Computed values

When the polar Pca2₁ phase of Hf₀.₅Zr₀.₅O₂ with 3.12 cat.% Sr and compensating vacancies on 1.56% of O sites (in-plane cell vectors of the polar phase's (001) plane scaled by +1% biaxial strain, own orientation of lowest energy, one special quasi-random Zr₁₆Hf₁₅SrO₆₃ cell) is calculated with r2SCAN (remark: not checked against measurements), the ΔE vs. polar Pca21 film is -5.4 meV per formula unit.